We ran r²SCAN on a Mg<sub>2</sub>RhNiSb<sub>2</sub>(010) slab (Ibam) (film thickness 12.4 Å) and found that its work function is 3.83 eV.
When an YPtAl(010) slab (Pnma) (film thickness 6.6 Å) is calculated with vdW-DF2, the work function is 4.19 eV.
We ran HSE12s on a Ta<sub>8</sub>Sn(110) slab (I4/mmm) (film thickness 20.8 Å) and found that its work function is 5.02 eV.
We ran HSE on a MgZn<sub>2</sub>Al<sub>2</sub>(100) slab (I4/mmm) (film thickness 11.6 Å) and found that its work function is 4.32 eV.
We ran GGA-PBEsol on a (100)-oriented slab of Cu<sub>8</sub>Al (approximately 8 Å thick, {110} in cubic notation) (remark: doubtful) and found that its work function is 4.59 eV.
When a Sc<sub>6</sub>MoAs<sub>2</sub>(10-10) slab (P-62m) (film thickness 12.6 Å) is calculated with r2SCAN+SOC, the work function is 2.80 eV.
We ran HSE on a Ti<sub>3</sub>ZnAl<sub>2</sub>(110) slab (P4/mmm) (film thickness 7.9 Å) and found that its work function is 3.99 eV.
We ran GGA-PBEsol on a CaMg<sub>4</sub>Au<sub>2</sub>(001) slab (P4<sub>2</sub>/mnm) (film thickness 6.7 Å) and found that its work function is 3.58 eV.